Simulation summary

Formula, Case, Theory, Remark, Result
clean (111) surface of copper, "reaction Ta(NtBu)(NMe2)3 → C10H26N4Ta* + H* (by C-H scission; Ta(NtBu)(NMe2)3 = (tert-butylimido)tris(dimethylamido)tantalum), cell footprint 1.48 nm²", r2SCAN+rVV10, -, q_Bader of the reacting C atom at the transition state 0.56 e; q_Bader of the reacting H atom at the transition state -0.20 e
a-HfO2 (6.7 OH/nm²), "reaction O-H* + acetone → O-(acetone·H)*, cell footprint 1.19 nm²", r2SCAN+rVV10, one patch of a glass that a learned potential made, q_Bader of the reacting C atom at the transition state 1.03 e
bare Ru(0001), "reaction Ru(tmm)(CO)3 → C7H5O3Ru* + H* (by C-H scission; Ru(tmm)(CO)3 = tricarbonyl(trimethylenemethane)ruthenium) at a full inhibitor layer of (tert-butyl)(dimethylamino)dimethylsilane (bound by SiMe2(tBu)(NMe2) → SiC8H20N* + ½ H2; 1.9 per nm²), 1.57 nm² cell", r2SCAN+rVV10, "an unconfirmed saddle; the inhibitors move aside, over an unknown barrier", q_Bader of the reacting C atom at the transition state -0.37 e; q_Bader of the reacting H atom at the transition state -0.04 e